Formula & Space group & Case & Functional & Remark & Result \\
\hline
IGZO (InGaZnO$_4$) & P2/m & pair made of a vacant Zn site and substitutional W on the In site (VZn–WIn), Ga and Zn ordered in rows, charge +2, spin 1/2, on the In site with 6 O at a mean 2.19 Å, about C1 symmetry, nucleus: O with 1 Zn at 1.99 Å and 3 In at 2.16 to 2.18 Å, 2.92 Å from the atom with the most spin & HSE06 & not fully relaxed & isotropic hyperfine parameter a for ¹⁷O -2.54 MHz; ¹⁷O anisotropic HFCC A$_{aniso}$ (A∥ = A$_{iso}$ + 2A_aniso) -3.30 MHz; C$_Q$(¹⁷O) -0.70 MHz; nuclear quadrupole coupling asymmetry η 0.64; integrated spin magnetization in the atom's Voronoi volume 0.016 electrons; integrated p spin density inside the atomic PAW sphere 0.015 electrons \\
monoclinic hafnium oxide & P2$_1$/c & vacant Hf site (VHf), charge -3, spin 1/2, about C1 symmetry, nucleus: O with 2 Hf at 2.05 to 2.09 Å and 1 O at 2.20 Å, with the most spin & r2SCAN on HSE06 geometries & this charge is never the stable one; in a test radical the isotropic part was over 25% off the all-electron value & isotropic hyperfine parameter a for ¹⁷O -91.4 MHz; ¹⁷O anisotropic HFCC A$_{aniso}$ (A∥ = A$_{iso}$ + 2A_aniso) -116 MHz \\
α-alumina & R$\bar{3}$c & substitutional Ga on the Al site (GaAl), charge -1, spin 1/2, about C3 symmetry, nucleus: O with 3 Al at 1.81 to 1.92 Å, 2.26 Å from the atom with the most spin, mean of 3 alike & HSE06 & this charge is never the stable one & isotropic hyperfine parameter a for ¹⁷O -53.0 MHz; ¹⁷O anisotropic HFCC A$_{aniso}$ (A∥ = A$_{iso}$ + 2A_aniso) -5.44 MHz; C$_Q$(¹⁷O) 2.41 MHz; nuclear quadrupole coupling asymmetry η 0.72; integrated spin magnetization in the atom's Voronoi volume 0.039 electrons; s-orbital spin population in the atom's PAW sphere 0.006 electrons \\
alpha-quartz SiO2 & P3221 & interstitial F next to interstitial H, charge -1, spin 1/2, about C1 symmetry, nucleus: O with 2 Si at 1.57 to 1.68 Å, 2.43 Å from the atom with the most spin & HSE06 & this charge is never the stable one & isotropic hyperfine parameter a for ¹⁷O -6.90 MHz; ¹⁷O anisotropic HFCC A$_{aniso}$ (A∥ = A$_{iso}$ + 2A_aniso) -7.99 MHz; C$_Q$(¹⁷O) -5.29 MHz; nuclear quadrupole coupling asymmetry η 0.73; integrated spin magnetization in the atom's Voronoi volume 0.042 electrons; s-orbital spin population in the atom's PAW sphere 0.001 electrons \\